Computed values

We ran PBEsol ΔSCF on r²SCAN+rVV10 geometries on a surface Mo atom (bonded to 10 Mo, and to N of the adsorbate; 0.1 Å above the adsorbate-free surface's top heavy atom) beside intact adsorbed SiMe3(NMe2) on clean Mo(110) (coverage 0.89 per nm²) (remark: its lab check passed, but had no case like this; at best metastable, as a reacted form is lower) and found that its EB(Mo 3d5/2) (EF = 0, calibrated to one experimental line) is 227.79 eV and its Mo 3d5/2 chemical shift referenced to the substrate's own Mo 3d5/2 line is -0.10 eV.